Computed values

| formula | space group | functional | result |
|---|---|---|---|
| Fe-Pd-Au compound Fe₃Pd₁₂Au | P4/mmm, #123 | r2SCAN | average Bader charge of Fe 0.85 e; average Bader charge of Pd -0.20 e; average Bader charge of Au -0.19 e |
| magnesium iron phosphide (Mg₂Fe₁₂P₇) | Pm, #6 | r2SCAN | average Bader charge of Mg 1.68 e; average Bader charge of Fe 0.39 e; average Bader charge of P -1.16 e |
| Ta-W compound Ta₅W₃ | Cmmm, #65 | r2SCAN | average Bader charge of Ta 0.47 e; average Bader charge of W -0.79 e |
| NpCl₄F | I4/m, #87 | r2SCAN+rVV10 | average Bader charge of Np 2.51 e; average Bader charge of Cl -0.45 e; average Bader charge of F -0.72 e |